Calculated properties

When an unsupported nanowire of diameter 1.71 nm with its axis along [100], made of NiAl [Pm-3m] (wire stoichiometry Al28Ni28, 56 atoms in the 1D unit cell, temperature 300 K, axial current flow) is calculated with PBEsol on rescaled r2SCAN geometries (remark: not checked against measurements), the conductance in the ballistic limit (Fermi energy shifted by -0.2 eV) is 23.4 G₀, the conductance in the ballistic limit (Fermi energy shifted by -0.1 eV) is 23.8 G₀, the conductance in the ballistic limit (Fermi energy shifted by +0.1 eV) is 23.5 G₀ and the conductance in the ballistic limit (Fermi energy shifted by +0.2 eV) is 23.8 G₀.

When a free-standing 0.8 nm diameter [010] nanowire of NiSi [Pnma] (14 atoms per repeat, as Ni7Si7, 300 K, current along the wire) is calculated with RPBE on rescaled r2SCAN geometries (remark: not checked against measurements; partly reconstructed from the ideal cut; functionals differ widely on its moments; its moments gain little, and may vanish with more k-points), the conductance in the ballistic limit (Fermi energy shifted by -0.2 eV) is 3.02 G₀, the conductance in the ballistic limit (Fermi energy shifted by -0.1 eV) is 3.18 G₀, the conductance in the ballistic limit (Fermi energy shifted by +0.1 eV) is 4.63 G₀ and the conductance in the ballistic limit (Fermi energy shifted by +0.2 eV) is 3.96 G₀.

When an unsupported nanowire of diameter 0.75 nm with its axis along [111], made of CoSi [P213] (wire stoichiometry Co16Si16, 32 atoms in the 1D unit cell, temperature 300 K, axial current flow) is calculated with PBEsol on rescaled r2SCAN geometries (remark: not checked against measurements; partly reconstructed from the ideal cut; a lower magnetic state may have been missed), the ballistic conductance Gb is 1.37 G₀, the G_ballistic/A is 0.240 ×10¹⁵ S/m², the ballistic conductance per unit area relative to bulk is 3.07, the conductivity relative to bulk at the same constant relaxation time is 1.49 and the majority-spin ballistic conductance fraction G_maj/(G_maj + G_min) is 44 %.

When a free-standing 0.95 nm diameter [100] nanowire of RuAl [Pm-3m] (16 atoms per repeat, as Al8Ru8, 300 K, current along the wire) is calculated with RPBE on rescaled r2SCAN geometries (remark: not checked against measurements; functionals differ widely on its moments), the ballistic conductance Gb is 13.0 G₀, the G_ballistic/A is 1.38 ×10¹⁵ S/m², the ballistic conductance per unit area relative to bulk is 1.11, the conductivity relative to bulk at the same constant relaxation time is 0.770 and the majority-spin ballistic conductance fraction G_maj/(G_maj + G_min) is 47 %.

When a free-standing 0.98 nm diameter [110] nanowire of Pt [Fm-3m] (14 atoms per repeat, 300 K, current along the wire) is calculated with DFT-PBEsol (remark: not checked against measurements), the conductance in the ballistic limit (Fermi energy shifted by -0.2 eV) is 14.5 G₀, the conductance in the ballistic limit (Fermi energy shifted by -0.1 eV) is 13.1 G₀, the conductance in the ballistic limit (Fermi energy shifted by +0.1 eV) is 13.4 G₀ and the conductance in the ballistic limit (Fermi energy shifted by +0.2 eV) is 13.2 G₀.

When a free-standing 0.96 nm diameter [001] nanowire of CuAl2 [I4/mcm] (24 atoms per repeat, as Al16Cu8, 300 K, current along the wire) is calculated with PBEsol on rescaled r2SCAN geometries (remark: not checked against measurements; partly reconstructed from the ideal cut; very sensitive to the Fermi level), the ballistic conductance Gb is 5.28 G₀, the G_ballistic/A is 0.567 ×10¹⁵ S/m², the ballistic conductance per unit area relative to bulk is 0.496 and the conductivity relative to bulk at the same constant relaxation time is 0.288.

We ran RPBE on rescaled r2SCAN geometries on an unsupported nanowire of diameter 0.61 nm with its axis along [110], made of PtAl [P213] (wire stoichiometry Al7Pt7, 14 atoms in the 1D unit cell, temperature 300 K, axial current flow) (remark: not checked against measurements; partly reconstructed from the ideal cut) and found that its conductance in the ballistic limit (Fermi energy shifted by -0.2 eV) is 2.63 G₀, its conductance in the ballistic limit (Fermi energy shifted by -0.1 eV) is 2.18 G₀, its conductance in the ballistic limit (Fermi energy shifted by +0.1 eV) is 1.45 G₀ and its conductance in the ballistic limit (Fermi energy shifted by +0.2 eV) is 3.31 G₀.

When an unsupported nanowire of diameter 0.66 nm with its axis along [110], made of CoAl [Pm-3m] (wire stoichiometry Al6Co6, 12 atoms in the 1D unit cell, temperature 300 K, axial current flow) is calculated with DFT-PBEsol (remark: not checked against measurements), the ballistic conductance Gb is 3.33 G₀, the G_ballistic/A is 0.763 ×10¹⁵ S/m², the ballistic conductance per unit area relative to bulk is 1.75, the conductivity relative to bulk at the same constant relaxation time is 1.04 and the majority-spin ballistic conductance fraction G_maj/(G_maj + G_min) is 57 %.

When an unsupported nanowire of diameter 0.95 nm with its axis along [110], made of WSi2 [I4/mmm] (wire stoichiometry W8Si16, 24 atoms in the 1D unit cell, temperature 300 K, axial current flow) is calculated with PBEsol on rescaled r2SCAN geometries (remark: not checked against measurements; partly reconstructed from the ideal cut), the ballistic conductance Gb is 2.60 G₀, the G_ballistic/A is 0.284 ×10¹⁵ S/m², the ballistic conductance per unit area relative to bulk is 2.07 and the conductivity relative to bulk at the same constant relaxation time is 1.11.

When an unsupported nanowire of diameter 0.81 nm with its axis along [010], made of TiSi2 [Fddd] (a shortest and c longest, Ti10Si20 per period, 30 atoms in total, 300 K, current parallel to the wire) is calculated with PBEsol on rescaled r2SCAN geometries (remark: not checked against measurements; partly reconstructed from the ideal cut; functionals differ widely on its moments; very sensitive to the Fermi level), the conductance in the ballistic limit (Fermi energy shifted by -0.2 eV) is 2.35 G₀, the conductance in the ballistic limit (Fermi energy shifted by -0.1 eV) is 2.17 G₀, the conductance in the ballistic limit (Fermi energy shifted by +0.1 eV) is 2.89 G₀ and the conductance in the ballistic limit (Fermi energy shifted by +0.2 eV) is 2.74 G₀.

When an unsupported nanowire of diameter 1.53 nm with its axis along [2-1-10], made of Os [P63/mmc] (36 atoms/cell, 300 K, I ∥ wire axis) is calculated with PBEsol on rescaled r2SCAN geometries (remark: not checked against measurements), the conductance in the ballistic limit (Fermi energy shifted by -0.2 eV) is 33.0 G₀, the conductance in the ballistic limit (Fermi energy shifted by -0.1 eV) is 34.5 G₀, the conductance in the ballistic limit (Fermi energy shifted by +0.1 eV) is 33.1 G₀ and the conductance in the ballistic limit (Fermi energy shifted by +0.2 eV) is 29.1 G₀.

When a free-standing 0.44 nm diameter [001] nanowire of MoSi2 [I4/mmm] (9 atoms per repeat, as Mo3Si6, 300 K, current along the wire) is calculated with DFT-r2SCAN (remark: not checked against measurements; partly reconstructed from the ideal cut; magnetic here, unlike the bulk, perhaps spuriously; another spin state competes), the conductance in the ballistic limit (Fermi energy shifted by -0.2 eV) is 1.54 G₀, the conductance in the ballistic limit (Fermi energy shifted by -0.1 eV) is 1.50 G₀, the conductance in the ballistic limit (Fermi energy shifted by +0.1 eV) is 1.63 G₀ and the conductance in the ballistic limit (Fermi energy shifted by +0.2 eV) is 1.79 G₀.

When a free-standing 0.43 nm diameter [100] nanowire of Rh [Fm-3m] (4 atoms per repeat, 300 K, current along the wire) is calculated with PBEsol on rescaled r2SCAN geometries (remark: not checked against measurements), the conductance in the ballistic limit (Fermi energy shifted by -0.2 eV) is 3.56 G₀, the conductance in the ballistic limit (Fermi energy shifted by -0.1 eV) is 2.75 G₀, the conductance in the ballistic limit (Fermi energy shifted by +0.1 eV) is 3.58 G₀ and the conductance in the ballistic limit (Fermi energy shifted by +0.2 eV) is 2.68 G₀.

When an unsupported nanowire of diameter 0.81 nm with its axis along [10-10], made of MoP [P-6m2] (wire stoichiometry Mo10P10, 20 atoms in the 1D unit cell, temperature 300 K, axial current flow) is calculated with RPBE on rescaled r2SCAN geometries (remark: not checked against measurements; partly reconstructed from the ideal cut; gapped, so only thermal carriers conduct and the value is very unsure), the ballistic conductance Gb is 0.590 G₀, the G_ballistic/A is 0.0878 ×10¹⁵ S/m², the ballistic conductance per unit area relative to bulk is 0.147 and the conductivity relative to bulk at the same constant relaxation time is 0.0268.

When a free-standing 0.57 nm diameter [010] nanowire of PtSi [Pnma] (6 atoms per repeat, as Pt3Si3, 300 K, current along the wire) is calculated with DFT-r2SCAN (remark: not checked against measurements; magnetic here, unlike the bulk, perhaps spuriously; another spin state competes), the conductance in the ballistic limit (Fermi energy shifted by -0.2 eV) is 3.51 G₀, the conductance in the ballistic limit (Fermi energy shifted by -0.1 eV) is 3.14 G₀, the conductance in the ballistic limit (Fermi energy shifted by +0.1 eV) is 2.09 G₀ and the conductance in the ballistic limit (Fermi energy shifted by +0.2 eV) is 1.39 G₀.

When an unsupported nanowire of diameter 0.93 nm with its axis along [10-10], made of Co [P63/mmc] (28 atoms/cell, 300 K, I ∥ wire axis) is calculated with r2SCAN on rescaled PBEsol geometries (remark: not checked against measurements), the ballistic conductance Gb is 7.88 G₀, the G_ballistic/A is 0.881 ×10¹⁵ S/m², the ballistic conductance per unit area relative to bulk is 0.856, the conductivity relative to bulk at the same constant relaxation time is 0.731 and the majority-spin ballistic conductance fraction G_maj/(G_maj + G_min) is 57 %.